Calculated properties

Calculations on a platinum atom occupying a silicon lattice site in 4H-SiC (4H polytype, charge -2, spin 1, on the hexagonal site of Si, about C3v symmetry, nucleus: C with 3 Si at 1.82 to 1.83 Å and 1 Pt at 2.09 Å, 2.09 Å from the atom with the most spin, mean of 3 alike) with r2SCAN on HSE06 geometries (remark: the ground state is unsure; in a test radical the isotropic part was over 25% off the all-electron value) yield an A_iso(¹³C) of 17.9 MHz and a dipolar ¹³C hyperfine coupling constant T (A∥ = a_iso + 2T) of 8.66 MHz.